## VO2(B) (space group C2/m), (100) surface plane, 11.5 Å thin film
PBEsol results
remark: doubtful: it includes the strain energy of another functional's geometry
surface energy: 0.9 J/m2

## MgScAlO4 (space group R3m), Zn substituting for Al, 1 in 4
PBE results
lattice constant a: 3.296 Å
lattice constant c: 25.03 Å
mean distance from the doped site to its 5 nearest neighbours: 2.002 Å
change in volume per atom: 1.595 %

## Sn2Sb2Te5 (space group Cm)
PET-MAD-S 1.6 (machine-learned potential) results
formation energy: -0.2 eV/atom

## NaAgSc2Te2Se2 (space group P4/mmm)
PET-MAD-S 1.6 (machine-learned potential) results
bulk modulus: 66 GPa